DFT results

crystal  space group  theory  average distance d_avg from Ti to the 2 nearest atoms [Å]
CoTi2Sb  P21/m  r²SCAN  2.461